Calculated properties

Within PET-OMat-S (machine-learned potential), Cu3Au-type PtCu3 is found to have a lowest optical phonon frequency at Γ (imaginary shown as negative) of 139.2 cm^-1.

Within PBEsol, an isolated sheet of SnZnTe2 (-1.5% in-plane biaxial strain) (remark: doubtful) is found to have a CBM depth below vacuum of 4.72 eV.

Ni2AuAg [Pmm2] (-3% uniaxial strain along [100], other dimensions held) was studied in EAM (force field), where its energy relative to the unstrained structure equals 8.453 meV/atom and its σ (uniaxial, tension positive) equals -6.521 GPa.

10H-zinc(II) sulfide (+0.5% (0001) biaxial strain) was studied in HSE06@PBE, where its computed minimum direct band gap equals 3.360 eV. Experiment gives unstrained ZnS (β, F-43m) a band gap of 3.6 eV (0 K).

An isolated sheet of SbNbC2 (constrained to the SbVC2 lattice) was studied in HSEsol (remark: doubtful), where its CBM depth below vacuum equals 5.46 eV.

Within PBEsol, LaYNb2O8 [C2] (remark: doubtful: it includes the strain energy of another functional's geometry) is found to have a formation energy per atom of -3.20 eV per atom.

ScAsSe2Te [R3m] (on the lattice of ScSbSe2Te) was studied in PBE+D3(BJ), where its computed bandgap energy equals 0.32 eV.

Within HSEsol, Sr2TiSnO6 [P4/mmm] is found to have a computed minimum direct band gap of 3.736 eV.

GeSiO4 [Cmmm] was studied in LDA, where its computed minimum direct band gap equals 3.209 eV.

AlB2N3 [C2/m] was studied in PBEsol, where its computed minimum direct band gap equals 2.885 eV.

MgCr4O8 [F-43m] (+0.5% (001) biaxial strain) was studied in PBE, where its atomic volume equals 11.2 A^3/atom.

marcasite-type iron diselenide [Pnnm] (+2% (010) biaxial strain) was studied in WC (remark: without LO-TO splitting), where its ω_max(Γ) equals 310 cm^-1.

GeBi2In2S7 [P-3m1] was studied in LDA (remark: without LO-TO splitting), where its ω_max(Γ) equals 284 cm^-1.

Within MACE-MPA-0 (machine-learned potential), MnFe2Ga [I4/mmm] (+2.25% (001) biaxial strain) is found to have an atomic volume of 12.1 A^3/atom.

cubic manganese hexafluorozirconate [Fm-3m] was studied in MACE-MPA-0 (machine-learned potential), where its compression modulus equals 82 GPa.

PbSn [R-3m] (starting from the R3m structure) was studied in WC, where its relative total energy (P4/mmm phase taken as zero) equals -6.14 meV/atom.

Within PBE, SnGeCS [R3m] is found to have an atomic volume of 20.4 A^3/atom.

Hf3TiN4 [P21/m] (+1.2% (100) biaxial strain) was studied in PBEsol, where its DOS within ~0.4 eV of EF equals 0.329 states/eV per atom, its energy relative to the unstrained structure equals 5.162 meV/atom and its average in-plane stress (tensile positive) equals 6.375 GPa.

Within LDA, HfZr2S6 [P-3m1] (remark: doubtful: it includes the strain energy of another functional's geometry) is found to have a formation energy per atom of -1.62 eV per atom.

Within GFN1-xTB (tight binding), Pb6SeTe5 [P2/m] (+1.5% [100]/[001] shear strain) is found to have an energy relative to the unstrained structure of 2.386 meV/atom and a shear stress of 1.750 GPa.

Within LDA, TaNbP2 [Pc] (-1.5% (001) biaxial strain) is found to have an energy relative to the unstrained structure of 9.445 meV/atom and an average in-plane stress (tensile positive) of -6.406 GPa.

VMoO5 [I4mm] was studied in optB88-vdW, where its DOS within ~0.2 eV of EF equals 0.296 states/eV per atom.

Au5CoSn6 [P-3m1] was studied in PBEsol, where its formation energy per atom equals -0.19 eV per atom.

Tl2DyCuCl6 [Fm-3m] was studied in HSE06, where its maximum spin magnetic moment on a single atom equals 4.904 μ_B.

An isolated sheet of MoSeTe (uniaxial ΔL/L0 = +1.2% along the in-plane direction orthogonal to a shortest lattice vector) was studied in PBE, where its lateral strain ε_lat (in-plane) equals -0.256 %.

Within PBE, Sr2ZrTiO6 [P4/mmm] is found to have a compression modulus of 158 GPa.

elemental iron [Fm-3m] was studied in PBEsol, where its elastic tensor component C44 equals 261.6 GPa, its shear sound speed (polycrystalline) equals 4.487 km/s and its elastic Debye temperature θD equals 689.7 K. Measurements on Fe (Im-3m) find a transverse speed of sound of 3.25 km/s (298 K, isotropic average from elastic moduli). Measurements on Fe (phase not stated) find a Debye temperature of 466 K (1 to 20 K, calorimetric, low-temperature limit).

Within LDA, rock-salt tantalum(IV) carbide (remark: without LO-TO splitting) is found to have an ω_max(Γ) of 568 cm^-1.

rock-salt lithium chloride (under an applied pressure of 6 GPa) was studied in PW91 (remark: doubtful), where its directional harmonic mean hole mass ⟨1/mh*⟩⁻¹ equals 1.048 m_0.

Within GW (G0W0@PBEsol), aluminium nitride (+1.5% (0001) biaxial strain) is found to have a computed bandgap energy of 5.47 eV. In experiments on unstrained AlN (wurtzite, P63mc), the band gap is 6.2 eV (298 K).

TiVC2 [R-3m] (-3% (11-20) biaxial strain) was studied in GFN1-xTB (tight binding), where its atomic volume equals 8.8 A^3/atom.

Within SevenNet-l3i5+D3(BJ) (machine-learned potential), KNbCl6 [F-43m] (+2.4% biaxial strain in the (001) plane) (remark: without LO-TO splitting) is found to have an ω_max(Γ) of 359 cm^-1.